Computed values

Ti8MoBi2 in C2/m by r2SCAN → number of electrons in occupied 6p states per Bi atom 3.8, centre of gravity of the occupied Bi 6p states with respect to the Fermi energy -3.87 eV
C11H10Br2N4 in C2/c by r2SCAN+rVV10 → nearest-neighbour H–N distance 1.03 Å, nearest-neighbour C–H distance 1.08 Å, nearest-neighbour C–N distance 1.33 Å, smallest carbon–carbon separation d_min 1.38 Å, nearest-neighbour C–Br distance 1.89 Å
TaAuAl in P4/nmm by r2SCAN → plasma energy ħω_p 4.64 eV, vF,rms 5.70 ×10⁵ m/s, product of resistivity and mean free path 13.8 ×10⁻¹⁶ Ω m², minimum unscreened plasma frequency 2.90 eV, plasma frequency along the direction where it is highest 5.30 eV, best-axis ρλ 10.8 ×10⁻¹⁶ Ω m²
SrSeF6 in Fm-3m by HSE06 → calculated direct band gap 5.94 eV, calculated Eg^SOC 5.79 eV, calculated minimum direct band gap with spin-orbit coupling 5.79 eV
Zn2As2O7 in C2/c by r2SCAN → bandgap pressure coefficient αP 21.6 meV/GPa, calculated derivative of the band gap with respect to ln V -1.20 eV, calculated direct-gap volume deformation potential aV -1.20 eV, bulk modulus 55.3 GPa
SnAs3 in Pmm2 by r2SCAN → CIE 1976 lightness 84, a* 4, CIELAB yellow-blue coordinate b* 0.00, C* value in CIELAB color space 4
LaSF (lanthanum fluoride sulfide) in Pnma by r2SCAN + spin-orbit coupling → valence-band spin splitting Δv 0.00 meV, valence-band linear Rashba/Dresselhaus spin-splitting coefficient 0.00 eV Å, SOC-induced conduction-band spin splitting 0.00 meV, spin-splitting parameter α of the conduction band 0.00 eV Å
K3CuO2 in P4_12_12 by r2SCAN → Pugh's ratio B/G 2.16, longitudinal sound velocity vL 4.29 km s⁻¹, speed of sound (transverse waves) 2.29 km s⁻¹, average sound velocity 2.56 km s⁻¹, TD 280 K, κ_min 0.67 W/(m·K)
Ti2NiAl3 in P6_3/mmc by r2SCAN → C_abs/V of a small sphere in water (400–700 nm) 15 μm²/μm³, C_abs/V of a small sphere in water (700–1350 nm) 4.8 μm²/μm³
RbTlWCl6 in P-31c by r2SCAN+U+rVV10 → me* (∥ ab) 3.6 mₑ
EuNiB3O7 in Cmme by HSE06 → calculated direct band gap 0.94 eV
zircon-type europium vanadate by r2SCAN → mean Eu Bader volume 14.5 Å³, mean V Bader volume 7.5 Å³, mean O Bader volume 15.4 Å³
Rb2ZrF6 (rubidium hexafluorozirconate) in Cmcm by r2SCAN + spin-orbit coupling → valence-band spin splitting Δv 0.00 meV, valence-band linear Rashba/Dresselhaus spin-splitting coefficient 0.00 eV Å, SOC-induced conduction-band spin splitting 0.00 meV, spin-splitting parameter α of the conduction band 0.00 eV Å
C11H16Cl2N2O2Zn in P-1 by r2SCAN+rVV10 → effective hole mass 4° away from the [110] direction 3.0 mₑ, effective hole mass along a direction tilted 4° from the normal to the a–b plane 9.8 mₑ
NbCuSn in Pnma by r2SCAN → Im ε_inter at ħω = 0.5 eV 70, Im ε_inter at ħω = 0.75 eV 45, Im ε_inter at ħω = 1 eV 31, Im ε_inter at ħω = 1.25 eV 26, Im ε_inter at ħω = 1.5 eV 25, Im ε_inter at ħω = 2 eV 21
Y3InS6 in Cmc2_1 by r2SCAN → principal component of the electric field gradient at the indium site -7.78 ×10²¹ V/m², ηQ(In) 0.39, modulus of the indium nuclear quadrupole coupling e²Qq/h 145 MHz, highest In NQR frequency 23.9 MHz
ZrRuZn2 in Pmmn by r2SCAN → modulus of the ruthenium nuclear quadrupole coupling e²Qq/h 64.8 MHz, highest Ru NQR frequency 19.4 MHz, principal component of the electric field gradient at the zinc site -2.87 ×10²¹ V/m², ηQ(Zn) 0.76, modulus of the zinc nuclear quadrupole coupling e²Qq/h 8.47 MHz, highest Zn NQR frequency 2.33 MHz
LiBa2Pd4Bi3 in P-4m2 by r2SCAN+rVV10 → average volume per atom 24.9 Å³/atom
NbMo3B4 in Amm2 by r2SCAN → g(EF) 0.38 per eV per atom
BaGeAs2 in C2/c by HSE06 → calculated direct band gap 1.25 eV, calculated Eg^SOC 1.15 eV
Y3Co7Ni2 in R-3m by r2SCAN → ρ_calc 7.61 g/cc
GaVO4 (gallium vanadate) in C2/m by r2SCAN → bulk modulus 161 GPa
KBiGeTe3 in P3m1 by r2SCAN+rVV10 → effective mass of holes in the a–b plane 0.81 mₑ, hole mass parallel to the c-axis 3.7 mₑ
LaAuIn2 in I4/mmm by r2SCAN → Im ε_inter at ħω = 3 eV 7.6, Im ε_inter at ħω = 5 eV 6.1